Within r2SCAN+rVV10, Mg2CuZnO4 (Pmm2) is found to have a volume of 10.7 Å³/atom.
Within DFT (r2SCAN), KGeAs (P63mc) is found to have a volume of 27.2 Å³/atom.